First-principles data

Within DFT-r2SCAN, NaBrO3 [R3c] is found to have a shear modulus μ of 20 GPa and a Young's modulus E of 50 GPa. In the lab, NaBrO3 (cubic, P213) shows a shear modulus of 16.69 GPa (single crystal, 300 K, Hill average of single-crystal constants, adiabatic, ultrasonic pulse).
Within r2SCAN+rVV10, Sn<sub>2</sub>Pb<sub>2</sub>AuRb<sub>2</sub>Cs [Pmmn, no. 59] is found to have a shear modulus μ of 9 GPa and a Young's modulus E of 22 GPa.
MoV<sub>2</sub>O<sub>5</sub> [C2/c, no. 15] was studied in r2SCAN+U, where its shear modulus μ equals 83 GPa and its Young's modulus E equals 220 GPa.
Al<sub>2</sub>AgLiTe<sub>4</sub> [I-4, no. 82] was studied in r2SCAN+rVV10, where its shear modulus μ equals 16 GPa and its Young's modulus E equals 42 GPa.
Within DFT-r2SCAN, WMn<sub>2</sub>Si [Fm-3m, no. 225] is found to have a shear modulus μ of 158 GPa and a Young's modulus E of 404 GPa.
TaCoSr<sub>3</sub>O<sub>7</sub> [I4mm, no. 107] was studied in r2SCAN+U, where its shear modulus μ equals 68 GPa and its Young's modulus E equals 174 GPa.
NiCu<sub>3</sub>Si<sub>4</sub>O<sub>12</sub> [P2/m, no. 10] was studied in r2SCAN+U, where its shear modulus μ equals 33 GPa and its Young's modulus E equals 80 GPa.
Within DFT-r2SCAN, Be<sub>3</sub>CuNiCo<sub>2</sub> [I4mm, no. 107] is found to have a shear modulus μ of 97 GPa and a Young's modulus E of 245 GPa.
Zn<sub>3</sub>MgSe<sub>4</sub> [Pmn2<sub>1</sub>, no. 31] was studied in DFT-r2SCAN, where its shear modulus μ equals 25 GPa and its Young's modulus E equals 66 GPa.
Within DFT-r2SCAN, PdMg<sub>2</sub>F<sub>6</sub> [P-31m, no. 162] is found to have a shear modulus μ of 42 GPa and a Young's modulus E of 110 GPa.
Nb<sub>2</sub>Li<sub>7</sub>O<sub>9</sub> [P-1, no. 2] was studied in DFT-r2SCAN, where its shear modulus μ equals 58 GPa and its Young's modulus E equals 144 GPa.
SnPtO<sub>4</sub> [Pmc2<sub>1</sub>, no. 26] was studied in DFT-r2SCAN, where its shear modulus μ equals 61 GPa and its Young's modulus E equals 151 GPa.
Ga<sub>2</sub>Co<sub>3</sub>Mn<sub>6</sub>Ti<sub>6</sub>Si [P-3m1, no. 164] was studied in DFT-r2SCAN, where its shear modulus μ equals 87 GPa and its Young's modulus E equals 210 GPa.
Within r2SCAN+rVV10, sodium tin bromide (NaSnBr3) [R3c] is found to have a shear modulus μ of 3.2 GPa and a Young's modulus E of 8.8 GPa.
Tc<sub>2</sub>V<sub>3</sub>O<sub>10</sub> [P4<sub>2</sub>/mnm, no. 136] was studied in r2SCAN+U, where its shear modulus μ equals 116 GPa and its Young's modulus E equals 302 GPa.
HfWO4 [P-421m] was studied in DFT-r2SCAN, where its shear modulus μ equals 116 GPa and its Young's modulus E equals 302 GPa.